Simulation summary

[r2SCAN with semicore states] low-density amorphous InGaZnO4 (5.24 g/cm³), O atom (bonded to 2 In and 1 Zn at 1.91 to 2.09 Å), quenched structure 5, no defects (remark: such values missed their lab check; a learned potential made the glass): ¹⁷O quadrupole coupling C_Q (eQV_zz/h) = 3.21 MHz